## Bi3 La10 Sn3 (P-62m)
r2SCAN+rVV10 results
formation energy per atom: -0.93 eV per atom

## Bi3 O6 Sc1 (R-3), Ag_i defect
the study of a defect (r2SCAN, against HSE06's band edges) results
E_form (mid-gap Fermi level, growth conditions favoring the defect): 2.05 eV
interstitial E_f at EF = Eg/2 (elemental chemical potential): 2.05 eV

## Nb4NiSi (P4/mcc), (201) surface, no spin
r2SCAN meta-GGA results
electron work function: 3.91 eV

## Sr3W2O9 (C2/c), interstitial Zn
r2SCAN, against HSE06's band edges results
depth ΔE of the deepest defect level from the closer of Ec and Ev: 0.78 eV

## Hf4CN3 (R-3m), (01-18) surface
r2SCAN+rVV10 results
surface energy: 2.04 J/m^2

## Ca1 Ge1 O8 P2 (C2/c)
r2SCAN+rVV10 results
crystallographic density Dx: 3.69 g/cm3
decomposition energy (negative if stable): -8 meV per atom
crystal binding energy relative to isolated atoms: 5.59 eV per atom

## As2 Se2 Te1 (C2/m)
r2SCAN+rVV10 results
volume: 26.1 Å^3/atom

## Fe1 Sc1 Si1 (Pnma)
r2SCAN+rVV10 results
maximum local moment m_max: 2.48 Bohr magnetons
saturation magnetization: 0.00 T
absolute DOS spin polarization at EF: 0.00 %
FM stabilisation energy against the most favourable competing order: -31 meV per magnetic atom

## B3 V1 (C2/m)
r2SCAN meta-GGA results
shear modulus of elasticity: 252 GPa
modulus of elasticity in tension: 580 GPa

## Ba2CeO4 (Pbam)
r2SCAN meta-GGA results
formation energy per atom: -3.25 eV per atom

## Ag8Se (I4/mmm)
HSE06 hybrid DFT results
magnetic moment per atom: 0.00 μ_B/atom

## CoSbTe (P2/m)
r2SCAN+rVV10 results
crystallographic density Dx: 8.25 g/cm3
decomposition energy (negative if stable): 41 meV per atom
crystal binding energy relative to isolated atoms: 3.59 eV per atom
density of states at the Fermi level: 0.22 per eV per atom
measured: CoSbTe (marcasite type, Pnnm): density 8.11 g/cm³ (298 K, X-ray density)

## N1 Ti4 Zr1 (C2/c)
r2SCAN meta-GGA results
magnetic moment per atom: 0.00 μ_B/atom

## Li1 Pd1 (P-6m2)
r2SCAN meta-GGA results
compression modulus: 88 GPa

## Nb7 Zr1 (R-3m)
r2SCAN meta-GGA results
compression modulus: 158 GPa

## Dy2 Pb1 Te4 (P2/m)
HSE06 hybrid DFT results
remark: 4f levels left out
calculated band gap: 1.65 eV

## Gd1 H2 (Fm-3m), neutral Va_H defect
r2SCAN meta-GGA results
vacancy formation energy of the most electronegative element: 1.29 eV
vacancy-induced change in total magnetic moment: 0.92 Bohr magnetons

## Ba1 Bi1 O6 Sb1 Sr1 (R3), (11-20) surface plane
r2SCAN meta-GGA results
surface energy: 0.71 J/m^2

## Ag1 S2 Tm1 (I4_1md)
HSE06 hybrid DFT results
remark: 4f levels left out
calculated band gap: 1.89 eV

## Si (Ia-3)
r2SCAN meta-GGA results
crystallographic density Dx: 2.54 g/cm3
decomposition energy (negative if stable): 186 meV per atom
crystal binding energy relative to isolated atoms: 4.48 eV per atom
density of states at the Fermi level: 0.04 per eV per atom
measured: density 2.559 g/cm³ (Si-III (gamma), cubic, metastable, after pressure release); Si (diamond structure, Fd-3m): cohesive energy 4.63 eV per atom

## Li1 Sc1 Se1 Te1 (P3m1), (10-13) surface plane
r2SCAN+rVV10 results
surface energy: 0.52 J/m^2

## Hf4Zn2O (C2/m), (20-1) surface
r2SCAN meta-GGA results
surface energy: 1.65 J/m^2

## Cu3 O4 Y1 (Pm-3n)
r2SCAN meta-GGA results
shear modulus of elasticity: 53 GPa
modulus of elasticity in tension: 145 GPa

## Nd1 Te2 Tl1 (R-3m)
r2SCAN+rVV10 results
volume: 36.1 Å^3/atom